First-principles data

At the optB88-vdW//rev-vdW-DF2 level, the reaction AlBrI* → AlI* + Br* on Al-terminated D023-ZrAl3(110) (remark: the same calculation in rev-vdW-DF2 missed its lab check) shows an E_a from the adsorbed reactant of 0.26 eV.